Calculated properties

Compound  Symmetry  Case  Theory  Remark  Result
monoclinic HfO2  -  Ca_Hf–N_O complex, charge -2, spin 1/2, on the O site with 4 Hf at a mean 2.20 Å, about C1 symmetry, nucleus: O with 4 Hf at 2.11 to 2.30 Å, 2.6 Å from the atom with the most spin  DFT-HSE06  -  isotropic hyperfine interaction with the oxygen-17 nucleus -12.2 MHz; electron–nuclear dipolar coupling constant T for ¹⁷O (A∥ = A_iso + 2T) -4.53 MHz; spin-up minus spin-down electron count in the atom's Voronoi cell 0.025 electrons; PAW-sphere s spin population of the atom 0.002 electrons; site-projected net spin of p character (PAW sphere) 0.021 electrons
θ-Al2O3  -  F_O–H_i complex, charge -1, spin 1/2, on the O site with 3 Al at a mean 1.83 Å, about C1 symmetry, nucleus: O with 3 Al at 1.76 to 1.79 Å, 1.76 Å from the atom with the most spin  DD-PBE0 on HSE06 geometries  this charge is never the stable one  isotropic hyperfine interaction with the oxygen-17 nucleus -143 MHz; electron–nuclear dipolar coupling constant T for ¹⁷O (A∥ = A_iso + 2T) -10.9 MHz; ¹⁷O quadrupole coupling constant 2.86 MHz; spin-up minus spin-down electron count in the atom's Voronoi cell 0.081 electrons
monoclinic ZrO2  P21/c  Nb_Zr–Si_Zr complex, charge 0, spin 1/2, about C1 symmetry, nucleus: O with 3 Zr at 2.13 to 2.21 Å and 1 Nb at 2.24 Å, 2.24 Å from the atom with the most spin  DFT-HSE06  -  isotropic hyperfine interaction with the oxygen-17 nucleus 2.15 MHz; electron–nuclear dipolar coupling constant T for ¹⁷O (A∥ = A_iso + 2T) -2.35 MHz; ¹⁷O quadrupole coupling constant -1.38 MHz; quadrupole asymmetry parameter 0.45; spin-up minus spin-down electron count in the atom's Voronoi cell 0.028 electrons; site-projected net spin of p character (PAW sphere) 0.002 electrons